Computed values

Calculations on a Se_O center in monoclinic zirconia (O site type: 3 × Zr at mean 2.09 Å, spin polarization 1 μB at q = +1 and 0 μB at q = 0) with hybrid DFT (HSE06) (remark: it has rearranged away from the named sites; one charge is never the lowest (negative U); the host also self-traps holes; such barriers missed their lab check, and real ones can be far lower) yield an Eb (Marcus), hole capture, q = 0 of 0.18 eV.
With HISS, we obtain for a V_Ti center in tetragonal strontium titanate (I4/mcm) (μ_tot(q = -3) = 1 μB, μ_tot(q = -4) = 0 μB) (remark: one charge is never the lowest (negative U); depends on the cell's size; may include a distortion of the host itself; from an extrapolated curve; such barriers missed their lab check, and real ones can be far lower) a Marcus barrier height for electron trapping at the defect with charge -3 of 0.22 eV, a classical barrier for hole capture at charge state -4 (configuration-coordinate diagram) of 0.08 eV and an Eb (Marcus), hole capture, q = -4 of 0.08 eV.